RPBE run on F2 adsorbate on a clean CoSi2(111) substrate ending in a Si/Co/Si trilayer, coverage 0.91 per nm², reacted: split into 2 × F (on Si), 1 F-F bond opened finished: shortest interfacial F-Si bond, adsorbate F to substrate Si = 1.63 angstrom
r2SCAN+rVV10 run on atomic F adsorbed on Si(100)-(2×1), with one F on each dimer atom, coverage 0.85 per nm² (remark: a bond of the surface opens) finished: shortest interfacial F-Si bond, adsorbate F to substrate Si = 1.59 angstrom